With optB88-vdW, we obtain for Cd2BN2Cl (C2/c) (remark: without LO-TO splitting) a top optical phonon of 1683 cm-1.
Calculations on monoclinic ZnTeO4 (P2/c, No. 13) (under 8 GPa) with PBEsol yield a lowest optical phonon at the zone centre (negative if imaginary) of 130.7 cm⁻¹.